Computed values

crystal	symmetry	method	total (electronic + ionic) dielectric constant
K2S3 (dipotassium trisulfide)	Cmc2_1	r2SCAN+D3(BJ)	6.6